First-principles data

ωB97M-V//ωB97X-D3(BJ) gives the gas-phase ligand-exchange reaction Si(CH₃)₄ + BH₃ → SiH(CH₃)₃ + BH₂CH₃ (remark: not checked against measurements) an enthalpy of reaction at 298 K of -9.2 kJ/mol, a Gibbs free energy of reaction at 100 °C and 1 bar of -22.5 kJ/mol, a Gibbs free energy of reaction at 200 °C and 1 bar of -25.9 kJ/mol, a Gibbs free energy of reaction at 300 °C and 1 bar of -29.2 kJ/mol and a Gibbs free energy of reaction at 400 °C and 1 bar of -32.5 kJ/mol. transition-state theory on HSE06-D3(BJ)//r²SCAN+rVV10 gives the reaction O-[C6H11]* + MoCl5 → O-MoCl4* + [C6H11]Cl at a full inhibitor layer of 3-hexyne (bound by hexyne + H* → C6H11*; 2.5 per nm²), less one molecule per cell, on amorphous HfO₂ surface with an OH density of 6.7 nm⁻² (surface cell area 1.19 nm², p = 10 Pa) (remark: not checked against measurements; one patch of a glass that a learned potential made; with estimated vibrations) a log10 of the rate constant from the adsorbed state in s⁻¹ at 400 °C of -6.2. HSE06 ΔSCF on r²SCAN+rVV10 geometries predicts that a surface N atom (bonded to H and Si, and to Si of the adsorbate; donating an H bond to N; level with the adsorbate-free surface's top heavy atom) beside the adsorbed product of the step N-Si(SiCl3)Cl2* + NH3 → N-Si(SiCl3)Cl(NH2)* + HCl (earlier: Si2Cl6 binds at N-H and loses Cl as HCl; SiCl3 = trichlorosilyl) on β-Si3N4(0001) with 6.0 NH2 and 6.0 NH per nm² (coverage 0.67 per nm²) (remark: its lab check passed, but had no case like this; the product may have lower forms) has a N 1s BE (vs. E_vac of the adsorbate-free surface, one-point calibration to experiment) of 401.59 eV and a nitrogen 1s core-electron binding energy shift (ΔCEBE) from the same level in the substrate of 1.15 eV. DFT-r2SCAN predicts that wurtzite Al0.67Sc0.33N with Y on 4.17% of the cation sites (stress-free, one quasi-random Al30Sc16Y2N48 cell, uniform polarization reversal through the layered hexagonal structure) (remark: the same calculation in r2SCAN+rVV10 missed its lab check; real films switch at far lower fields) has a homogeneous-switching coercive field from the path's steepest slope, forward of 13.4 MV/cm and an intrinsic coercive field from the maximum slope of the switching path, backward of 14.1 MV/cm. ωB97M-V/C-PCM//B3LYP-D4 predicts that Ge–Ge bond scission in the Ge model cluster GeH(OH)₂–GeH₃ by F⁻(aq) (3 additional explicit H₂O, etchant at 1 mol L⁻¹, associative reaction path) (remark: this method missed its lab check; ωB97M-V's barriers for Ge and SiGe are far above those from measured etch rates) has a Gibbs free energy of activation ΔG‡ at 25 °C for the greatest climb from the reactants or any previously reached minimum of 94.2 kJ/mol and a lg(k/s⁻¹) per bond from Eyring theory at 25 °C and c(etchant) = 1 mol/L of -3.7. RPBE-D3//r²SCAN+rVV10 gives atomic O adsorbed on α-cristobalite SiO2(101) with 2.4 OSiMe3 and 2.4 OH per nm² (adsorbate density 0.61 nm^-2) (remark: not checked against measurements; distant slab atoms move, so it may depend on the cell's size; one of several forms of this termination; at best metastable, as a reacted form is lower in r2SCAN+rVV10; a bond of the surface opens) an E_ad (negative values indicate attraction to the surface) of -1.59 eV and an E_ad referenced to 0.5 O₂ of 1.31 eV. r²SCAN+rVV10 gives XeF₂ at bare θ-TaN(0001) with Ta termination (coverage 1.12 per nm², reacted: split into Xe (on Ta) and 2 × F (on Ta), 2 Xe-F bonds opened) (remark: the surface is metastable, as it has a lower form) an adsorbate Bader charge (all original atoms) of -1.56 e and a work function change upon adsorption of -0.65 eV. ωB97X-D3(BJ) predicts that gaseous HCO⁻ (singlet, anion of: formyl radical) has a C–O separation of 1.232 Å, a C–H separation of 1.220 Å and a H-C-O bond angle of 110 degrees.